Formula; Space group; Method; Remark; Result
Ba6TeS5; C2/m, No. 12; hybrid DFT (HSE06); -; "electronic permittivity 4.49; refractive index 2.12; birefringence 0.002; reflectance below the gap 0.129; electronic polarisability 52.9 Å³ per formula unit"
Y2TeS2; Immm; r²SCAN and r²SCAN+rVV10; -; "electronic permittivity 6.15; ionic permittivity 7.09; refractive index 2.48; birefringence 0.302; reflectance below the gap 0.181; electronic polarisability 22.5 Å³ per formula unit"
ullmannite-type BiIrTe; -; hybrid DFT (HSE06); -; "electronic permittivity 20.7; refractive index 4.55; birefringence 0.000; reflectance below the gap 0.409; electronic polarisability 14.7 Å³ per formula unit"
SrTe2O6; P312, No. 149; DFT (r2SCAN); has imaginary modes; "electronic permittivity 4.09; refractive index 2.02; birefringence 0.407; reflectance below the gap 0.114; electronic polarisability 16.8 Å³ per formula unit; highest polar longitudinal frequency 691 cm-1"